| Formula | Case | Theory | Remark | ETS − E(separated reactants) [eV] | Activation energy from the adsorbed state [eV] | Inhibitor-induced shift in transition-state energy (inhibited minus uninhibited surface, each at its best site) [eV] |
|---|---|---|---|---|---|---|
| amorphous SiO2 with 4.1 OH/nm² | reaction O-H* + Hf(NO3)4 → O-Hf(NO3)3* + HNO3 at a full inhibitor layer of bis(dimethylamino)dimethylsilane (bound by SiMe2(NMe2)2 + H* → SiC4H12N* + C2H7N; 2.1 per nm²), 1.45 nm² cell | r2SCAN+rVV10 | not checked against measurements; from a constrained structure, not a true saddle; one patch of a glass that a learned potential made; the slab has a lower form | 0.13 | 0.68 | 0.62 |